Computed values

According to DFT (PBE), NaLiHg in P-6m2 (same cell size and shape as NaAuHg) (remark: without LO-TO splitting) has a top optical phonon of 272 cm-1.